Computed values

When an O atom (bonded to 2 In, 1 Ga and 1 Zn; 3.10 Å from the defect) at an O vacancy (charge 0; the missing O was bonded to 2 In and 1 Ga; nearest metals Ga at 1.2 Å, In at 1.8 Å, In at 2.6 Å, Ga at 3.3 Å and Zn at 3.6 Å) in low-density amorphous structure of InGaZnO4 at 5.53 grams per cubic centimetre is calculated with HSE06 on r2SCAN geometries (remark: such values missed their lab check; a learned potential made the glass), the nuclear quadrupole coupling constant C_Q of ¹⁷O is -3.26 MHz.